orthorhombic Sc₆NiRu₅ (Immm) was studied in DFT (r2SCAN), where its electrons per atom (filled shells, Sc 3d) equals 1.8, its band centre from the Fermi level (filled shells, Sc 3d) equals -1.86 eV, its electrons per atom (filled shells, Ni 3d) equals 8.9, its band centre from the Fermi level (filled shells, Ni 3d) equals -1.75 eV, its electrons per atom (filled shells, Ru 4d) equals 7.6 and its band centre from the Fermi level (filled shells, Ru 4d) equals -1.73 eV.
triclinic C₃₀H₃₀Dy₂N₂O₁₆ (P1̄) was studied in r2SCAN+rVV10, where its electrons per atom (filled shells, N 2p) equals 2.9, its band centre from the valence band top (filled shells, N 2p) equals -3.90 eV, its electrons per atom (filled shells, H 1s) equals 0.6, its band centre from the valence band top (filled shells, H 1s) equals -5.08 eV, its electrons per atom (filled shells, Dy 5d) equals 1.1 and its band centre from the valence band top (filled shells, Dy 5d) equals -3.51 eV.
Within r2SCAN+U, tetragonal Cs₂NpO₄ (I4/mmm) is found to have an electrons per atom (filled shells, O 2p) of 4.7 and a band centre from the valence band top (filled shells, O 2p) of -2.06 eV.
Within r2SCAN+rVV10, orthorhombic Na₃LiAt₄ (Cmmm) is found to have an electrons per atom (filled shells, At 6p) of 5.7 and a band centre from the valence band top (filled shells, At 6p) of -1.12 eV.